| formula | symmetry | theory | remark | ω_max(Γ) [cm^-1] |
|---|---|---|---|---|
| ruthenium vanadium oxide Ru2VO6 | P42/mnm, No. 136 | HSE | without LO-TO splitting | 733 |